Computed values

Calculations on an F atom (bonded to Ti of the surface; one of 2 alike) of reacted F2 (split into 2 × F (on Ti)) on fully oxygen-covered TiN(111), with the O adatoms extending the N sublattice and a third of them carrying H (coverage 1.08 per nm²) with r2SCAN ΔSCF on r2SCAN+rVV10 geometries (remark: not checked against measurements; an idealized termination; other products may be lower) yield a ΔBE(F 1s) relative to F-bonded F in F2 gas, after adding the adsorbate-free surface work function Φ of -8.50 eV, an initial-state component of the F 1s binding-energy shift with respect to F bonded to one other F in the free F2 molecule (vacuum-referenced by adding the adsorbate-free surface's work function) of -4.55 eV and a final-state term of the F 1s CLS (ref. F bound to F in gas-phase F2, adsorbate-free surface WF added) of -3.95 eV.
With harmonic transition-state theory on rev-vdW-DF2, we obtain for the loss of one H atom from adsorbed CH3C(CH3)C(CH3)CH3 to the Ru(10-11) surface, leaving CH3C(CH2)C(CH3)CH3* and H* (remark: this method missed its lab check on barriers) a log10 of the forward rate constant in s⁻¹ at 200 °C of 10.9, a log10 of the forward rate constant in s⁻¹ at 300 °C of 11.1, a log10 of the forward rate constant in s⁻¹ at 400 °C of 11.2, a log10 of the reverse rate coefficient in s⁻¹ per surface site at 300 °C, for unit coverages of the reacting species of 4.7 and a log10 of the reactive sticking coefficient at 300 °C of 0.0.